First-principles data

## Sc3ZrN4 (Cmmm), (201) surface
r²SCAN results
surface energy: 1.44 J/m2

## rhombohedral lithium beryllium antimonide LiBeSb (R3m, rhombohedral), (112̄6) face
r²SCAN+rVV10 results
remark: may be polar
surface energy: 1.00 J/m2

## rhombohedral yttrium gold oxide YAuO₂ (R3̄m, rhombohedral)
r²SCANh results
formation energy: -2.46 eV/atom

## Sr2B6O11 (P-1)
r²SCAN, of the electrons alone, at long wavelengths results
birefringence: 0.161
refractive index: 1.566

## rhombohedral Au-In-Ga compound AuInGa (R3̄m, rhombohedral)
r²SCAN results
bulk modulus: 73 GPa

## monoclinic strontium iridium oxide Sr₃Ir₂O₈ (P2₁/m, monoclinic), (110) face
r²SCAN results
surface energy: 0.77 J/m2

## monoclinic ZnSi₂PN₅ (Cm, monoclinic)
r²SCAN results
formation energy: -0.80 eV/atom

## Zn2Pt3O8 (R3m)
r²SCAN results
bulk modulus: 82 GPa

## cubic Pd-Ga compound PdGa₂ (Fm3̄m, cubic)
LDA results
shear modulus: 20 GPa
Young's modulus: 58 GPa

## TiNbRu2 (Pm-3m)
r²SCAN results
density: 9.45 g/cm³
energy above competing phases: 35 meV/atom
cohesive energy: 6.47 eV/atom
states at Fermi level: 0.72 per eV per atom

## cubic barium tin oxide
DD-r²SCANH with spin-orbit coupling results
excess of the least direct gap over the band gap by DD-r2SCANH: 0.38 eV

## SrZrTe3 (Pnma)
HSE06 results
computed band gap: 0.00 eV

## brannerite-type magnesium metavanadate
r²SCAN results
net magnetic moment: 0.00 μB/atom

## orthorhombic Zr-Ti compound ZrTi₂ (Cmcm, orthorhombic)
r²SCAN results
remark: the magnetic order is undecided
net magnetic moment: 0.00 μB/atom

## cubic SrThAsP (F4̄3m, cubic)
Slack's formula on r²SCAN+rVV10's elastic constants results
lattice thermal conductivity at 300 K by Slack's formula: 6.5 W/(m K)

## ZnCo2O4 (Fd-3m)
r²SCAN results
density: 6.27 g/cm³
energy above competing phases: -58 meV/atom
cohesive energy: 4.68 eV/atom